Computed values

compound  case  theory  remark  result
amorphous In2O3  -  DFT (r2SCAN)  a learned potential made the glass  average bonded In-O interatomic distance 2.179 Å; average CN of In 5.50; average CN of O 3.67
amorphous In-Zn-O (In:Zn = 1:1)  -  DFT (r2SCAN)  a learned potential made the glass  average bonded In-O interatomic distance 2.184 Å; average bonded Zn-O interatomic distance 2.002 Å; average CN of In 5.49; average CN of Zn 4.14; average CN of O 3.85
amorphous InGaZnO4 (cooled at 3 K/ps)  -  DFT (r2SCAN)  a learned potential made the glass  average bonded In-O interatomic distance 2.182 Å; average bonded Ga-O interatomic distance 1.888 Å; average bonded Zn-O interatomic distance 2.015 Å; average CN of In 5.54; average CN of Ga 4.32; average CN of Zn 4.23
solid In(C9H19N)(C3HF6O)3 (C9H19N has SMILES CC1(C)CCCC(C)(C)N1, C3HF6O has SMILES [O-]C(C(F)(F)F)C(F)(F)F)  molecular crystal, space group P21/c, Z = 4 in the primitive cell  rev-vdW-DF2  -  mean r(In–O) 2.056 Å; mean r(In–N) 2.227 Å; shortest intermolecular fluorine–hydrogen contact distance 2.30 Å; shortest nonbonded F...F distance between molecules 2.78 Å; shortest nonbonded H...H distance between molecules 2.43 Å
solid In2(C4H10N2O2)(Me)4 (C4H10N2O2 has SMILES CN([O-])CCN(C)[O-])  molecular crystal, space group Pbcn, 4 formula units per primitive cell, hypothetical packing copied from the Ga analogue  rev-vdW-DF2  the real compound may be bridged, and far less volatile  mean r(In–O) 2.150 Å; mean r(In–C) 2.172 Å; mean r(In–N) 2.315 Å; shortest nonbonded H...H distance between molecules 2.18 Å; shortest intermolecular carbon–hydrogen contact distance 2.77 Å; shortest intermolecular oxygen–hydrogen contact distance 2.74 Å
amorphous In-Ga-Zn-O (In:Ga:Zn = 1:1:4)  -  DFT (r2SCAN)  a learned potential made the glass  average bonded In-O interatomic distance 2.178 Å; average bonded Ga-O interatomic distance 1.863 Å; average bonded Zn-O interatomic distance 2.005 Å; average CN of In 5.33; average CN of Ga 4.10; average CN of Zn 4.14
amorphous In-Ga-O (In:Ga = 3:1)  -  DFT (r2SCAN)  a learned potential made the glass  average bonded In-O interatomic distance 2.187 Å; average bonded Ga-O interatomic distance 1.908 Å; average CN of In 5.61; average CN of Ga 4.49; average CN of O 3.55
amorphous In-Ga-Zn oxide (In:Ga:Zn = 3:2:1)  -  DFT (r2SCAN)  a learned potential made the glass  average bonded In-O interatomic distance 2.184 Å; average bonded Ga-O interatomic distance 1.897 Å; average bonded Zn-O interatomic distance 2.026 Å; average CN of In 5.57; average CN of Ga 4.39; average CN of Zn 4.35
amorphous In-Ga-Sn-O (In:Ga:Sn = 4:1:1)  -  DFT (r2SCAN)  a learned potential made the glass; not checked against measurements  average bonded In-O interatomic distance 2.192 Å; average bonded Ga-O interatomic distance 1.914 Å; average bonded Sn-O interatomic distance 2.087 Å; average CN of In 5.61; average CN of Ga 4.60; average CN of Sn 5.92
amorphous In-Ga-Zn oxide (In:Ga:Zn = 1:2:1)  -  DFT (r2SCAN)  a learned potential made the glass  average bonded In-O interatomic distance 2.180 Å; average bonded Ga-O interatomic distance 1.894 Å; average bonded Zn-O interatomic distance 2.015 Å; average CN of In 5.54; average CN of Ga 4.38; average CN of Zn 4.24